DFT results

PET-OMAD-S+D3(BJ) (machine-learned potential) predicts that WMoSe4 (Pmmn) (remark: without LO-TO splitting) has a highest phonon wavenumber at q = 0 (without LO–TO splitting) of 348 cm⁻¹.
SevenNet-l3i5+D3(BJ) (machine-learned potential) predicts that Y3AlO6 (R3) (remark: without LO-TO splitting) has a highest phonon wavenumber at q = 0 (without LO–TO splitting) of 637 cm⁻¹.
MACE-MPA-0+D3(BJ) (machine-learned potential) predicts that MgSn3O4 (P4mm) (remark: without LO-TO splitting) has a highest phonon wavenumber at q = 0 (without LO–TO splitting) of 613 cm⁻¹.
PET-MAD-S 1.6 (machine-learned potential) gives ordered Hf0.5Ti0.5N (Pmmn, No. 59) (-2% biaxial strain in the (001) plane) (remark: without LO-TO splitting) a highest phonon wavenumber at q = 0 (without LO–TO splitting) of 589 cm⁻¹.